Computed values

the gas-phase protolysis Ti(CH3)2Cp2 + HCOOH → Ti(HCOO)(CH3)2Cp + CpH was studied in ωB97X-D3(BJ), where its new H–C bond length in the second product equals 1.11 Å and its H–C Mayer bond order in the second product (new bond) equals 0.92.
the TS of the protolysis Ti(CH3)Cl3(g) + N2H4(g) → Ti(NH2NH)Cl3(g) + CH4(g) (on the S = 0 spin surface) was studied in ωB97X-D3(BJ), where its incipient H–C bond distance equals 1.44 Å and its forming-bond H-C Mayer BO equals 0.39.
the transition state of the gas-phase protolysis SiI(CH3)2(N(CH3)2) + HI → SiI2(CH3)(N(CH3)2) + CH4 (on the S = 0 spin surface) was studied in ωB97X-D3(BJ), where its incipient H–C bond distance equals 1.20 Å and its forming-bond H-C Mayer BO equals 0.59.
the product complex of the gas-phase protolysis TaCp(CO)4 + PH3 → Ta(PH2)(CO)4 + CpH (singlet state) was studied in ωB97X-D3(BJ), where its hydrogen–carbon distance for the bond that the reaction forms equals 1.10 Å and its MBO of the H–C bond that forms in the reaction equals 0.95.